Simulation summary

Calculations on gas-phase bond cleavage in GeH<sub>2</sub>Br<sub>2</sub>⁻ yielding GeHBr<sub>2</sub> + H⁻ with ωB97M-V//ωB97X-D3(BJ) (remark: not checked against measurements) yield a D(0 K) of 3.80 eV.